Calculated properties

HSE06 run on Ta2NiAl3 (#166) finished: density of states within about 0.2 eV of the Fermi energy = 0.341 states/eV per atom, VRH shear modulus G = 131.8 GPa, Young's modulus (Voigt–Reuss–Hill average) = 318.5 GPa, elastic stiffness coefficient c11 = 345.5 GPa, elastic stiffness coefficient c12 = 82.41 GPa, elastic stiffness coefficient c13 = 100.2 GPa
PBEsol run on Pd7Co (#225) (remark: without LO-TO splitting) finished: top zone-centre optical mode = 249 cm-1
LDA run on CoPt8 (#139), +1.5% biaxial strain in the (001) plane finished: net magnetization = 0.42 μB per atom
rVV10 run on W4S3Se5 (#156), +2.4% biaxial strain in the (0001) plane, other dimensions held (remark: doubtful: the gap is so narrow that the bands may be crossed or inverted) finished: calculated E_g^dir = 0.318 eV
r2SCAN run on GaAl3N3P (#38) finished: a = 3.296 Å, b lattice parameter = 6.697 Å, lattice parameter c = 9.231 Å, theoretical density = 3.646 g/cc, avg. NN distance r_NN = 1.983 Å
HSE06 run on paraelectric BaAl2O4, -0.75% uniaxial strain along [1-100] finished: average lateral strain = 0.197 %
vdW-DF run on HfVP (#189) finished: calculated VBM–CBM gap = 0.00 eV
PBEsol run on Cu2GaAlO4 (#164) finished: VRH shear modulus G = 70.69 GPa, Young's modulus (Voigt–Reuss–Hill average) = 186.8 GPa, elastic stiffness coefficient c11 = 267.9 GPa, elastic stiffness coefficient c12 = 82.59 GPa, elastic stiffness coefficient c13 = 102.4 GPa